DFT results

* Li3Sb (P4/mmm): DFT-LDA near-Fermi-level density of states (DOS, window half-width ≈ 0.2 eV) 0.466 states/eV per atom, mean carrier speed at the Fermi energy 5.434 10⁵ m/s
* ScRuGe (P-62m), -2.4% biaxial strain in the (0001) plane: r2SCAN meta-GGA (remark: doubtful) near-Fermi-level density of states (DOS, window half-width ≈ 0.2 eV) 0.347 states/eV per atom, strain-induced change in total energy 15.92 meV per atom
* Cd₂SSe (P4/mmm): WC (remark: doubtful) near-Fermi-level density of states (DOS, window half-width ≈ 0.2 eV) 0.122 states/eV per atom
* RuNiSi₄ (ruthenium nickel silicide) (P4/mmm): DFT-LDA near-Fermi-level density of states (DOS, window half-width ≈ 0.2 eV) 0.349 states/eV per atom
* ZrTiSe₄ (zirconium titanium selenide), isolated sheet: GFN1-xTB (tight binding) near-Fermi-level density of states (DOS, window half-width ≈ 0.2 eV) 0.600 states/eV per atom
* fcc copper: rVV10 near-Fermi-level density of states (DOS, window half-width ≈ 0.2 eV) 0.309 states/eV per atom, mean carrier speed at the Fermi energy 10.79 10⁵ m/s
* Ir₂Si (iridium silicide) (P6₃/mmc), at 10 GPa: DFT-LDA near-Fermi-level density of states (DOS, window half-width ≈ 0.2 eV) 0.454 states/eV per atom
* Cd₃Zn₂S₅ (cadmium zinc sulfide) (I4/mmm), on the lattice of Mg3Zn2S5: DFT-LDA (remark: doubtful) near-Fermi-level density of states (DOS, window half-width ≈ 0.2 eV) 0.108 states/eV per atom
* RuVO4 (Cmmm): DFT (PBE) near-Fermi-level density of states (DOS, window half-width ≈ 0.2 eV) 0.626 states/eV per atom
* La₂CoCuSb₄ (lanthanum cobalt copper antimonide) (P-4m2), +1.5% biaxial strain in the (001) plane: DFT (PBEsol) near-Fermi-level density of states (DOS, window half-width ≈ 0.2 eV) 0.705 states/eV per atom, near-E_F spin polarization -27.40 %, strain-induced change in total energy 4.529 meV per atom, average in-plane stress (tensile positive) 2.035 GPa
* Ni-Co-Al compound NiCo₂Al₂ (P3m1): DFT (PBE) near-Fermi-level density of states (DOS, window half-width ≈ 0.2 eV) 1.138 states/eV per atom, near-E_F spin polarization -58.87 %, maximum atom-resolved spin moment 1.478 Bohr magnetons
* Si₂CGe (R3m), +1% uniaxial strain along [0001], other dimensions held: DFT (PBEsol) near-Fermi-level density of states (DOS, window half-width ≈ 0.2 eV) 0.228 states/eV per atom
* AgInSi (silver indium silicide) (I4mm): r2SCAN meta-GGA near-Fermi-level density of states (DOS, window half-width ≈ 0.2 eV) 0.383 states/eV per atom, mean carrier speed at the Fermi energy 10.93 10⁵ m/s
* Pt₂Ge (platinum germanide) (P6₃/mmc), on the lattice of Co2Ge: DFT (PBE) near-Fermi-level density of states (DOS, window half-width ≈ 0.2 eV) 0.442 states/eV per atom
* Mn-Fe-Co-Ni compound MnFeCo₃Ni₃ (P-4m2), at 12 GPa: SCAN near-Fermi-level density of states (DOS, window half-width ≈ 0.2 eV) 0.679 states/eV per atom, near-E_F spin polarization -47.66 %, maximum atom-resolved spin moment 3.294 Bohr magnetons
* Cu-Al compound CuAl₃ (Cmmm): DFT (PBE) near-Fermi-level density of states (DOS, window half-width ≈ 0.2 eV) 0.344 states/eV per atom